Computed values

[a mean-field microkinetic model on r2SCAN+rVV10//rev-vdW-DF2 (worse than guessing on published processes)] thermal ALD cycle IrH(CO)4/purge/HI/purge/H2/purge for Ir growth on Ir(111), doses: 10 Pa for 2 s then 100 Pa for 10 s then 100 Pa for 10 s, with 5 s purges (remark: this model missed its lab check; the model has no sink for the precursor's carbon, so any that stays limits growth; self-limited growth): net GPC (Ir, 100 °C) = 2.9 atoms/nm²